diffusion of the pair of substitutional Sb and a vacancy on Si sites along the Σ11 (113)[1-10] symmetric tilt grain boundary in fluorite CoSi2 by RPBE (remark: not checked against measurements) → segregation energy of the defect from the CoSi2 lattice interior (negative = trapped at the boundary) -2.18 eV